At the r²SCAN level, LaHf2Ni9 (space group R-3m, No. 166) shows an incompressibility of 171 GPa.

At the r2SCAN+rVV10 level, BaInBi (space group P3m1, No. 156) shows an incompressibility of 32 GPa.

At the r²SCAN level, CaInF3 (space group R3m, No. 160) shows an incompressibility of 38 GPa.

According to r²SCAN, Zr5Ru4In (space group P4/mmm, No. 123) has an incompressibility of 153 GPa.

At the r²SCAN level, La4Ag3In2 (space group C2/m, No. 12) shows an incompressibility of 48 GPa.

At the r²SCAN level, Ca4AuSn3 (space group P4/mmm, No. 123) shows an incompressibility of 46 GPa.

At the r²SCAN level, Ba3CaSi2O8 (space group P-3m1, No. 164) shows an incompressibility of 91 GPa.

According to r2SCAN+rVV10, C12H14AgN3O3S (space group Pc, No. 7) has an incompressibility of 21 GPa.

According to r²SCAN, CaAg10Al2 (space group Fmmm, No. 69) has an incompressibility of 90 GPa.

At the r²SCAN level, YIrF6 (space group R-3, No. 148) shows an incompressibility of 16 GPa.

At the r²SCAN level, CrMn6GaN2 (space group P4/mmm, No. 123) shows an incompressibility of 123 GPa.

According to r2SCAN+U, neodymium orthoferrite (NdFeO3) (space group Pnma, No. 62) has an incompressibility of 184 GPa.

At the r2SCAN+rVV10 level, sodium tetrahydroxyborate (NaB(OH)4) (space group P2_1/c, No. 14) shows an incompressibility of 32 GPa.

According to r²SCAN, TbNiAl4 (space group Cmcm, No. 63) has an incompressibility of 101 GPa.

According to r²SCAN, NiZr3S6 (space group R-3, No. 148) has an incompressibility of 69 GPa.

According to r²SCAN, YSc2Mg2 (space group Cmcm, No. 63) has an incompressibility of 48 GPa.

According to r²SCAN, Zr3ZnAl2 (space group P4/mmm, No. 123) has an incompressibility of 108 GPa.

At the r²SCAN level, BaLaPd4Sn2 (space group P-6m2, No. 187) shows an incompressibility of 66 GPa.

According to r²SCAN, Sc3Cu2Zn (space group P-3m1, No. 164) has an incompressibility of 91 GPa.

At the r²SCAN level, AlPSeS3 (space group P1, No. 1) shows an incompressibility of 26 GPa.

At the r2SCAN+rVV10 level, La3GaO (space group C2/m, No. 12) shows an incompressibility of 37 GPa.

At the r2SCAN+rVV10 level, Cs2TaCl6 (space group Fm-3m, No. 225) shows an incompressibility of 16 GPa.

According to r²SCAN, SrLaPd5Ge2 (space group P4/mmm, No. 123) has an incompressibility of 94 GPa.

According to r²SCAN, ZrNiIn5 (space group P4/mmm) has an incompressibility of 86 GPa.